Task: estimate the rev-vdW-DF2 result for the band of the antisymmetric deformation of CH3 bonded to C (mixed with the antisymmetric deformation of CH3 bonded to N; scissor of CH2 bonded to C and N; 5 modes per cell) at the reacting site before the step (O)2Hf(NEtMe)2* + H2O → (O)2Hf(NEtMe)(OH)* + HNEtMe (earlier: Hf(NEtMe)4 binds at O-H and loses NEtMe as HNEtMe, then the grafted group loses NEtMe as HNEtMe to another O-H) on a-SiO2 terminated by OH at an areal density of 4.1 nm⁻² (1.5 nm² cell) (remark: not checked against measurements; one small patch, and a learned potential made the glass).
Answer: IR band intensity per simulation cell (electric field along the surface normal) 2.6 km/mol